pristine monoclinic HfO<sub>2</sub>(-111), etch step HF(g) → F (on 1 Hf) + H (on 1 O) (HF splitting its H-F bond, starting over Hf and O), in-plane supercell area: 1.31 nm2 by r2SCAN+rVV10 (remark: not checked against measurements; no saddle was found; the barrier from the intact adsorbed state is unknown) -> forward activation energy, relative to the initial state (IS) 0.00 eV